Simulation summary

Calculations on NaMgBO3 in C2/m with r²SCAN yield a heat of formation of -2.62 eV/atom.

With r²SCAN+rVV10, we obtain for MnBr2·2H2O in C2/m a density of 3.25 g cm⁻³, a ΔE vs. competing phases of 0 meV atom⁻¹ and a cohesive energy of 3.52 eV/atom. When it is measured, the density is 3.102 g/cm³ (single crystal, 298 K, X-ray density, X-ray Weissenberg).

Calculations on Cs4Si5 in I4 with r²SCAN yield a density of 3.11 g cm⁻³, a ΔE vs. competing phases of 67 meV atom⁻¹ and a cohesive energy of 2.98 eV/atom.

With r²SCAN, we obtain for Mn2Cu in I4/mmm a largest atom-resolved magnetic moment of 3.72 Bohr magnetons, a magnetisation μ0M of 0.00 T, a Fermi-level spin polarization magnitude of 0.0 % and an E(lowest non-FM order) − E(FM) of -328 meV per magnetic atom.

With HSE06, we obtain for KRaTeF in P4/nmm a heat of formation of -2.29 eV/atom.

With r²SCAN+rVV10, we obtain for K2LiRhCl6 in Fm-3m a density of 2.92 g cm⁻³, a ΔE vs. competing phases of 30 meV atom⁻¹ and a cohesive energy of 3.43 eV/atom.

Calculations on FrCs2AgAt4 in Cm with the RPA on the volume (on PBEsol's orbitals) yield a RPA equilibrium volume of 48.57 A^3/atom.

With r²SCAN, we obtain for Y3PtIn5 in P-62m (no spin) a cell volume per atom of 24.0 A^3/atom.

With r²SCAN+rVV10, we obtain for BaSrHf2O6 in I-42m a heat of formation of -3.71 eV/atom.

With PBE force theorem, Monte Carlo, we obtain for MnFeCo2 in Fm-3m (transition: Curie) a TC (magnetic force theorem) of 1472 K.

Calculations on B33 HfPt in Cmcm with r²SCAN yield a magnetic moment of 0.00 Bohr magnetons per atom.

Calculations on W2Ru5B3 in Cmc21 with r²SCAN yield a density of 12.82 g cm⁻³, a ΔE vs. competing phases of 49 meV atom⁻¹, a cohesive energy of 6.80 eV/atom and a density of states at the Fermi level of 0.65 per eV per atom.